Crystal; System; Method; Remark; Result
hydroxylated monoclinic HfO2(-111), with 2.3 terminal OH and 2.3 bridging OH per nm²; reaction Mo(CO)6 → Mo(CO)5* + CO, 1.31 nm² cell; ωB97M-V//r2SCAN+rVV10; r2SCAN+rVV10 missed its lab check on barriers; "activation barrier from the adsorbed state 1.30 eV; ΔE_TS (vs. separated reactants) 0.34 eV"
bare Mo(110) slab; "reaction C12H28NSi* → CH2* + C11H26NSi* at a full inhibitor layer of (dimethylamino)dimethyl(octyl)silane (bound by SiMe2(nOct)(NMe2) → SiC12H28N* + ½ H2; 2.6 per nm²), 1.54 nm² cell"; r2SCAN+rVV10; "this method missed its lab check on layers' densities and losses; an unconfirmed saddle"; activation energy E_a 0.89 eV
bare Cu(111); reaction Ru(acac)3 → Ru(acac)2* + acac* (Ru(acac)3 = tris(acetylacetonato)ruthenium), 1.48 nm² cell; RPBE//r2SCAN+rVV10; "r2SCAN+rVV10 missed its lab check on barriers; a lower, reacted state exists; the saddle may be that of another motion"; activation barrier from the adsorbed state 0.56 eV
hydroxylated monoclinic ZrO2(-111), with 4.5 bridging OH per nm², carrying the product of O-H* + Mo(NtBu)2(NMe2)2 → O-Mo(NtBu)2(NMe2)* + HNMe2; reaction Mo(NtBu)2(NMe2)* + H2 → MoH(NtBu)2* + HNMe2, 1.33 nm² cell; r2SCAN+rVV10; not checked against measurements; "activation barrier from the adsorbed state 1.62 eV; ΔE_TS (vs. separated reactants) 1.53 eV; ΔE_rxn (separated reactants → adsorbed products) -0.05 eV; ΔE, separated reactants → separated products 0.86 eV; desorption energy of the gaseous by-product 0.91 eV"
low-cristobalite SiO2(101) carrying 4.9 surface-bound OCH3 species per nm²; reaction OMe* + MoOCl4 → Cl* + MoOCl3(OMe), 1.63 nm² cell; optB88-vdW//r2SCAN+rVV10; r2SCAN+rVV10 missed its lab check on barriers; "activation barrier from the adsorbed state 1.33 eV; ΔE_TS (vs. separated reactants) 0.56 eV"
bare W(110) slab; reaction MoO2Br2 → MoO2Br* + Br*, 1.13 nm² cell; RPBE//r2SCAN+rVV10; "r2SCAN+rVV10 missed its lab check on barriers; a higher saddle may lie on the way; a lower, reacted state exists; the saddle may be that of another motion"; activation barrier from the adsorbed state -0.17 eV
native-oxide model for ruthenium consisting of a disordered RuO2 layer on Ru(0001) with 3.8 OH per square nanometre; "reaction Mo(NMe2)4 → C8H23MoN4* + H* (by C-H scission; Mo(NMe2)4 = tetrakis(dimethylamido)molybdenum), 1.57 nm² cell"; rev-vdW-DF2//r2SCAN+rVV10; "r2SCAN+rVV10 missed its lab check on barriers; includes a change of the surface's moments; includes a rearrangement of the surface; its electronic state is in doubt; one patch of a glass that a learned potential made"; activation barrier from the adsorbed state 0.96 eV
bare Ru(10-10) slab; reaction MoCl5 → MoCl4* + Cl*, 0.92 nm² cell; RPBE//r2SCAN+rVV10; "r2SCAN+rVV10 missed its lab check on barriers; its electronic state is in doubt; r2SCAN+rVV10's magnetism here may be an artefact"; "activation barrier from the adsorbed state 0.16 eV; ΔE_TS (vs. separated reactants) -4.50 eV"
bare Co(0001) slab; "reaction Ru(EtCp)2 → Ru(EtCp)* + EtCp* (Ru(EtCp)2 = bis(ethylcyclopentadienyl)ruthenium) at a full inhibitor layer of bis(dimethylamino)dimethylsilane (bound by SiMe2(NMe2)2 → SiC6H17N2* + ½ H2; 0.7 per nm²), 1.47 nm² cell"; optB88-vdW//r2SCAN+rVV10; "not checked against measurements; from a constrained structure, not a true saddle; the inhibitors move aside, over an unknown barrier"; activation barrier from the adsorbed state 0.61 eV
TiN(111) capped with a complete NH layer in place of the next N layer; reaction N-H* + MoOCl4 → N-MoCl4(OH)*, 0.93 nm² cell; optB88-vdW//r2SCAN+rVV10; "r2SCAN+rVV10 missed its lab check on barriers; crowded by its periodic images; the adsorbed molecule is an ion"; activation barrier from the adsorbed state 1.49 eV
θ-TaN(0001), with a full layer of NH in the places of the next N; reaction N-H* + MoF6 → N-MoF5* + HF, 0.89 nm² cell; RPBE//r2SCAN+rVV10; "r2SCAN+rVV10 missed its lab check on barriers; includes a rearrangement of the surface; its electronic state is in doubt"; activation barrier from the adsorbed state 2.23 eV
amorphous Ta2O5 surface bearing 4.7 OH groups per nm²; "reaction Ru(PhEt)(Et-chd) → RuC8H12* + C8H10* (and then C8H10 leaves to the gas; Ru(PhEt)(Et-chd) = (1-ethyl-1,4-cyclohexadiene)(ethylbenzene)ruthenium), 1.27 nm² cell"; r2SCAN+rVV10; "this method missed its lab check on barriers; a lower path may exist; crowded by its periodic images; one patch of a glass that a learned potential made; the saddle may be that of another motion; the slab has a lower form"; "activation barrier from the adsorbed state 1.76 eV; ΔE_TS (vs. separated reactants) 0.28 eV"
bare C54-TiSi2(001); "reaction C2H5O* → C2H5* + O* at a full inhibitor layer of ethanol (bound by EtOH → C2H5O* + H*; 5.1 per nm²), 1.57 nm² cell"; r2SCAN+rVV10; "this method missed its lab check on layers' densities and losses; a lower path may exist; other bonds change too; the slab has a lower form"; activation energy E_a 1.71 eV
(2×1)-reconstructed Si(100) with each dimer capped by one NH2 and one H (NH2 groups all on the same side of the row); reaction N-H* + MoCl5 → N-MoCl4* + HCl, 1.18 nm² cell; rev-vdW-DF2//r2SCAN+rVV10; "r2SCAN+rVV10 missed its lab check on barriers; a higher saddle may lie on the way; includes a rearrangement of the surface; the adsorbed molecule has a nearly broken bond; the saddle covers only part of the step; the saddle may be that of another motion"; activation barrier from the adsorbed state 0.62 eV
wurtzite CoO(0001) with 5.7 bridging OH per nm² (a model of native cobalt oxide); "reaction C4H12NOSi* + H2 → C4H13NOSi + H* at a full inhibitor layer of bis(dimethylamino)dimethylsilane (bound by SiMe2(NMe2)2 + H* → SiC4H12N* + C2H7N; 2.8 per nm²), 1.40 nm² cell"; HSE06-D3(BJ)//r2SCAN+rVV10; r2SCAN+rVV10 missed its lab check on layers' densities and losses; "activation barrier from the adsorbed state 0.81 eV; ΔE_TS (vs. separated reactants) 0.74 eV; ΔE_rxn (separated reactants → adsorbed products) 0.66 eV; ΔE, separated reactants → separated products 1.73 eV; desorption energy of the gaseous by-product 1.07 eV"
amorphous Al2O3 surface bearing 7.2 OH groups per nm²; "reaction [C6H5N]H* + MoO2(acac)2 → [C6H5N]MoO2(acac)* + Hacac (MoO2(acac)2 = bis(acetylacetonato)dioxomolybdenum) at a full inhibitor layer of aniline (bound by aniline + OH* → C6H6N* + H2O; 4.5 per nm²), 1.11 nm² cell"; rev-vdW-DF2//r2SCAN+rVV10; "not checked against measurements; crowded by its periodic images; from a constrained structure, not a true saddle; one patch of a glass that a learned potential made; the slab has a lower form"; activation barrier from the adsorbed state 4.84 eV